Compound & Symmetry & Case & Method & Remark & Result \\
\hline
alpha-quartz silicon(IV) oxide & - & Zn(Si) defect, net magnetization 1 μB (q = +1), 0 μB (q = 0), metastable geometry for q = +1 & DD-r2SCAN & it has rearranged away from the named sites; the same atoms are lower as another defect; one vibration describes it poorly; such values missed their lab check & Huang-Rhys parameter for charge state +1, from the relaxed geometry of charge state 0 68; effective vibrational quantum ħΩ at charge +1 along the generalized coordinate Q between charge states +1 and 0 19 meV; Huang-Rhys parameter for charge state 0, from the relaxed geometry of charge state +1 110; effective vibrational quantum ħΩ at charge 0 along the generalized coordinate Q between charge states +1 and 0 16 meV; free-to-bound emission linewidth at 0 K (electron capture in charge state +1) 0.56 eV; free-to-bound emission linewidth at 0 K (hole capture in charge state 0) 0.51 eV \\
monoclinic HfO2 & P21/c & W on Hf's site, net spin 2 μB at charge -2 and 1 μB at charge -3, in a metastable form at charge -3 & DFT (r2SCAN) & one charge is never the lowest (negative U); the same atoms are lower as another defect; one charge would lose its carrier to a band; one vibration describes it poorly; such values missed their lab check & Huang-Rhys parameter for charge state -2, from the relaxed geometry of charge state -3 39; effective vibrational quantum ħΩ at charge -2 along the generalized coordinate Q between charge states -2 and -3 25 meV; effective vibrational quantum ħΩ at charge -3 along the generalized coordinate Q between charge states -2 and -3 24 meV \\